DFT results

Ca-substituted wurtzite ZnS (4.17% cation-site substitution), stress-free, one quasi-random Zn46Ca2S48 cell
functional: HSE06 hybrid DFT
remark: this method missed its lab check
calculated band gap E<sub>g</sub> (counting any defect levels): 3.36 eV

polar orthorhombic (Pca21) ZrO2 with Se on 3.12% of the anion sites, stress-free, Zr32O62Se2 cell
functional: r2SCAN+rVV10
remark: not checked against measurements
calculated band gap E<sub>g</sub> (counting any defect levels): 2.35 eV